## VSiC2 (Pmn21), on the lattice of WSiC2
r²SCAN results
mean distance to the nearest neighbour: 1.925 Å
mean distance from the V site to its 4 nearest neighbours: 2.010 Å